When VRu4Si3 (P4/mmm) is calculated with PBEsol, the D(E) averaged from about 0.4 eV below to about 0.4 eV above E<sub>F</sub> is 0.536 states/eV per atom, the spin polarisation near the Fermi level is 51.56 % and the largest single-site spin moment (m<sub>max</sub>) is 0.890 μ_B.
We ran r2SCAN+SOC on Na substituting for Sr (next to 3 Au and 4 Cu) in Sr2AuCu (P21/m) (1 in 16) (remark: doubtful: it includes the strain energy of another functional's geometry) and found that its substitution energy E<sub>sub</sub> is 0.69 eV.